[r2SCAN meta-GGA] Ga2Mg2O3 [P-3m1]: mean atomic volume = 11.7 A^3/atom
[r²SCAN+rVV10] HfPS6Sb [P2_1/c]: E_form = -0.79 eV atom⁻¹
[r2SCAN meta-GGA] Zr2GeN4 [Imma]: calculated smallest direct band-gap energy Eg,dir = 0.26 eV
[r2SCAN meta-GGA] CsCl-type AuCs(110) surface: ionization potential (IP) = 3.82 eV [experiment: AuCs (Pm-3m): ionisation energy = 4 eV (photoemission threshold)]
[r²SCAN+rVV10] ordered InTe0.5Se2.5 [P1]: E_form = -0.40 eV atom⁻¹
[r2SCAN meta-GGA] Co2Ga4Mn [R-3m]: magnetic moment per atom = 0.00 μB/atom
[r2SCAN meta-GGA] rock-salt NNb: E_form = -1.11 eV atom⁻¹ [experiment: NNb (phase not stated): formation enthalpy = -59 kcal/mol (298 K)]
[r2SCAN meta-GGA] Li2RuNbO6 [R3], (2-1-16) surface (remark: may be polar): surface energy per unit area = 1.29 J/m2
[r2SCAN meta-GGA] FK3O8Ta2Tc [Cmmm]: mean atomic volume = 12.7 A^3/atom
[r²SCAN+rVV10] AsSe3V3 [Cm]: crystal density = 5.98 g cm⁻³, cohesive energy of the solid = 4.59 eV atom⁻¹, total DOS at the Fermi energy = 0.259 per eV per atom
[r2SCAN meta-GGA] MgNpO6Ru [P-31c]: calculated smallest direct band-gap energy Eg,dir = 0.29 eV
[r2SCAN meta-GGA] O6SiTi2 [P222]: crystal density = 3.17 g cm⁻³, decomposition energy (negative if stable) = 33 meV per atom, cohesive energy of the solid = 6.65 eV atom⁻¹
[r2SCAN meta-GGA] AlRhZrO5 [P21/c]: crystal density = 6.00 g cm⁻³, decomposition energy (negative if stable) = 57 meV per atom, cohesive energy of the solid = 6.29 eV atom⁻¹
[r2SCAN meta-GGA] B20 NiSi: crystal density = 6.48 g cm⁻³, decomposition energy (negative if stable) = 108 meV per atom, cohesive energy of the solid = 5.03 eV atom⁻¹, total DOS at the Fermi energy = 0.30 per eV per atom [experiment: NiSi (orthorhombic, Pnma): density = 5.92 g/cm³ (theoretical density)]
[r2SCAN meta-GGA] AuGaSiO5 [Pnma]: E_form = -1.77 eV atom⁻¹
[SCAN] Ba2BeP2 [Ibam]: E_form = -1.06 eV atom⁻¹